DFT results

Formula & System & Theory & Remark & Result \\
\hline
8-formula-unit perovskite CaTiO3 cell containing 2 Nd in place of Ca and 1 vacant Ca site & lowest arrangement found, stress-free, space group Pmm2 & LDA & not checked against measurements; 4f levels left out & calculated band gap 2.4 eV \\
bare GaN(10-10) & ordered monolayer of the carboxylic acid C9H18O2 (R-COOH → RCOO* + H*, R = octyl, H* on a surface anion), 4.06 molecules per nm², 2 per cell & rev-vdW-DF2 & this kind of calculation missed its lab check; such tilts were far too large & mean tilt of the tails from the surface normal 43 degrees \\
clean monoclinic HfO2(001) slab & C atom (bonded to 3 H and C; one of 3 alike) of intact adsorbed GaEt3, coverage 0.95 per nm² & HSE06 ΔSCF on r2SCAN+rVV10 geometries & its lab check passed, but had no case like this; the surface is metastable, as it has a lower form & core-level C 1s binding energy (from the vacuum level of the adsorbate-free surface, calibrated to one measured line) 289.81 eV \\
bare Co(0001) surface & band of the skeletal bend at C bonded to two C, Co and N (mixed with the Co-C stretch of C bonded to two C, Co and N; the highest in wavenumber of 3 such; one mode per cell) at the reacting site after the step aniline → NHPh* + H* (aniline dissociates at a bond to H), 0.8 nm² cell & rev-vdW-DF2 & such values missed their lab check in r2SCAN+rVV10; the product may have lower forms & harmonic wavenumber 623 cm-1 \\